First-principles data

an O vacancy with added N near the interface of amorphous Al2O3 on amorphous InGa3Zn2O8, 2.6 Å into the amorphous InGa3Zn2O8 from interface 1 by HSE06 (remark: one site in one model; shallow levels aren't counted; includes a wider rearrangement of the stack) -> most stable defect charge state with the Fermi energy at the amorphous InGa3Zn2O8 valence-band edge 2 e, charge state of lowest formation energy at the conduction band minimum of amorphous InGa3Zn2O8 -1 e
an O vacancy with added N near the interface of amorphous HfO2 on amorphous InGa3Zn2O8, 6.3 Å into the amorphous InGa3Zn2O8 from interface 1 by r2SCAN (remark: one site in one model; shallow levels aren't counted) -> most stable defect charge state with the Fermi energy at the amorphous InGa3Zn2O8 valence-band edge 1 e, charge state of lowest formation energy at the conduction band minimum of amorphous InGa3Zn2O8 -1 e